Computed values

B3LYP gives O substituting for N in wurtzite AlN (P63mc) (25% O) (remark: doubtful) a M_tot per cell of 0.440 Bohr magnetons and a maximum local spin moment of 0.062 Bohr magnetons.

DFT-PBE predicts that a Ga atom occupying a Si lattice site (site 1 of 3) in ordered Si0.75Ge0.25O2 (P1) (1 out of 6) has a M_tot per cell of 1 Bohr magnetons and a maximum local spin moment of 0.199 Bohr magnetons.

DFT-r2SCAN gives a Ta atom occupying a Th lattice site in ThGeO4 (thorium orthogermanate) (I4_1/amd) (1 out of 6) a M_tot per cell of 1 Bohr magnetons.

WC predicts that a neutral N-site vacancy (site 1 of 6) in Al2Ga3InN6 (P3m1) (36-atom simulation cell) has a M_tot per cell of 0.967 Bohr magnetons and a maximum local spin moment of 0.114 Bohr magnetons.

AM05 gives a neutral Co-on-Zn antisite in Co3ZnSi5 (P3m1) (36-atom cell) (remark: doubtful) a M_tot per cell of 0.259 Bohr magnetons.

r²SCAN+rVV10 predicts that a Sn atom occupying an Al lattice site in ordered Ga0.5Al0.5B2N3 (Cm) (1 out of 6) has a M_tot per cell of 1 Bohr magnetons and a maximum local spin moment of 0.194 Bohr magnetons.

DFT-PBE predicts that a neutral As-site vacancy (site 4 of 6) in Al5In2PAs6 (P1) (28-atom simulation cell) (remark: doubtful) has a M_tot per cell of 0.335 Bohr magnetons and a maximum local spin moment of 0.022 Bohr magnetons.

DFT-r2SCAN gives a vanadium atom occupying a Zr lattice site in ordered Ti0.5Zr0.5S1.5Se0.5 (P3m1) (1 out of 4) (remark: doubtful) a M_tot per cell of 1.163 Bohr magnetons and a maximum local spin moment of 1.313 Bohr magnetons.